DFT results

According to r²SCAN+D3(BJ), Bi$_3$SbTe$_6$ in No. 1 has a unit cell dimension a of 4.363 Å, a unit-cell parameter b of 7.564 Å and a c of 10.75 Å.